Calculated properties

AM05 run on AlFeLa2O6 (I4/m), Cd_{Fe}, site fraction 1/4 (remark: not the ground state; doubtful) finished: calculated largest Eg near the Fermi energy = 0.255 eV
revPBE0 run on Hf2N2O (I4/mmm), As_{O}, site fraction 1/5 (remark: doubtful) finished: calculated largest Eg near the Fermi energy = 1.470 eV, calculated HOMO-LUMO gap = 1.470 eV
hybrid DFT (HSE06) run on Ge7S2Te5 (Cm), Se_{Te} (site 3 of 5), site fraction 1/15 finished: calculated largest Eg near the Fermi energy = 0.802 eV, calculated HOMO-LUMO gap = 0.802 eV
HISS run on Cr2Ba3S6 (R-3c), La_{Ba}, site fraction 1/12 (remark: not the ground state) finished: calculated largest Eg near the Fermi energy = 2.117 eV, calculated HOMO-LUMO gap = 2.117 eV, total spin magnetic moment of the cell = 25 Bohr magnetons, largest single-site spin moment (m_max) = 3.626 Bohr magnetons